Calculated properties

We ran HSE06 on AcCuOS [P4/nmm] and found that its volume is 18 Å³ per atom. When the (010) surface of MgBe2S3 [Cc] (film thickness 10.9 Å) is calculated with WC, the ionization potential (IP) is 6.2 eV.